Computed values

* Cd₄Te₃Se (space group P-43m): DFT (PBE) elastic Debye temperature 163.9 K
* Cd₄Se₃S (space group Pm-3m): MACE-MPA-0 (machine-learned potential) elastic Debye temperature 241.4 K
* SnPb₃Te₄ (space group Pm-3m): MACE-MPA-0 (machine-learned potential) elastic Debye temperature 168.5 K
* Mn₃Cu₂AuSn₂ (space group Pm): MACE-MPA-0 (machine-learned potential) elastic Debye temperature 245.0 K